DFT results

r2SCAN predicts that FeLa3Ge2 (Pnma) has an average volume per atom of 27.0 Å³/atom.